First-principles data

PBEsol+U predicts that the (110) surface of GdPdBi in F-43m (11.8 Å film) (remark: doubtful: it includes the strain energy of another functional's geometry) has a specific surface energy of 1.16 J/m^2.
GGA-PBEsol gives the (11-20) surface of MgV4AlC2 in P-6m2 (4.4 Å film) a specific surface energy of 2.72 J/m^2.
MACE-MPA-0 (machine-learned potential) gives the (001) surface of CaNi4Si6 in I-42m (8.4 Å film) a specific surface energy of 1.16 J/m^2.
HSE predicts that a (001) slab of tetragonal NbAu2 in I4/mmm, no. 139 (film 6.0 angstroms in thickness) (remark: doubtful: it includes the strain energy of another functional's geometry) has a specific surface energy of 1.15 J/m^2.
GGA-PBEsol gives a (111) slab of cubic Pd2Ni6N in Fm-3m, no. 225 (film 12.7 angstroms in thickness) a specific surface energy of 2.01 J/m^2.
DFT-LDA gives a (11-20) slab of rhombohedral RbLaS2 in R-3m, no. 166 (film 6.4 angstroms in thickness) (remark: doubtful: it includes the strain energy of another functional's geometry) a specific surface energy of 0.78 J/m^2.
DFT-LDA predicts that a (110) slab of tetragonal TiIrCoAl in P4mm, no. 99 (film 10.6 angstroms in thickness) (remark: doubtful: it includes the strain energy of another functional's geometry) has a specific surface energy of 2.17 J/m^2.
PET-OMat-S (machine-learned potential) gives a (110) slab of cubic NbCo2Cu in Fm-3m, no. 225 (film 10.2 angstroms in thickness) a specific surface energy of 2.18 J/m^2.